## a-HfO₂ (6.7 OH/nm²), reaction [C3H3N2]H* + Hf(NMe2)4 → [C3H3N2]Hf(NMe2)3* + HNMe2 (Hf(NMe2)4 = tetrakis(dimethylamido)hafnium) at a full inhibitor layer of imidazole (bound by imidazole + OH* → C3H3N2* + H2O; 3.3 per nm²), 1.19 nm² cell, gas at 10 Pa
transition-state theory on rev-vdW-DF2//r2SCAN+rVV10 results
remark: not checked against measurements; one patch of a glass that a learned potential made; with estimated vibrations
log10(r_net / s⁻¹) per site at 150 °C, competing reactions neglected: 4.1
log10(r_net / s⁻¹) per site at 250 °C, competing reactions neglected: 3.0
log10(r_net / s⁻¹) per site at 350 °C, competing reactions neglected: 1.9

## pristine (100) surface of TiN, reaction SiMe2(nOct)(NMe2) → C12H28NSi* + H* (by C-H scission, with the H going to the surface's N; SiMe2(nOct)(NMe2) = (dimethylamino)dimethyl(octyl)silane), 1.78 nm² cell, gas at 10 Pa
transition-state theory on r2SCAN+rVV10 results
remark: this method missed its lab check on sticking probabilities; crowded by its periodic images; the product can fall back, so it assumes a further step that takes 1 s; with estimated vibrations
log10(r_net / s⁻¹) per site at 150 °C, competing reactions neglected: -10.6
log10(r_net / s⁻¹) per site at 250 °C, competing reactions neglected: -8.5
log10(r_net / s⁻¹) per site at 350 °C, competing reactions neglected: -9.4
log10(r_net / s⁻¹) per site at 450 °C, competing reactions neglected: -10.3

## alpha-cristobalite SiO₂(101) with 4.9 surface hydroxyls per nm² present as single silanols, reaction Ru(PhEt)(Et-chd) → Ru(PhEt)* + Et-chd (with further changes of bonds; Ru(PhEt)(Et-chd) = (1-ethyl-1,4-cyclohexadiene)(ethylbenzene)ruthenium), 1.63 nm² cell, gas at 10 Pa
transition-state theory on ωB97M-V//r2SCAN+rVV10 results
remark: r2SCAN+rVV10 missed its lab check on sticking probabilities; a lower path may exist; other bonds change too; the saddle covers only part of the step; the saddle may be that of another motion; with estimated vibrations
log10(r_net / s⁻¹) per site at 150 °C, competing reactions neglected: -12.0
log10(r_net / s⁻¹) per site at 250 °C, competing reactions neglected: -10.1
log10(r_net / s⁻¹) per site at 350 °C, competing reactions neglected: -8.8
log10(r_net / s⁻¹) per site at 450 °C, competing reactions neglected: -7.8